Calculated properties

compound & space group & case & theory & calculated band gap [eV] \\
\hline
ZrTiCu & P4/nmm & - & HSE06 & 0.00 \\
monoclinic AlGa3SeTe5 & Cm, monoclinic & (010) surface plane, slab thickness = 6.2 Å & HSE06 & 1.98 \\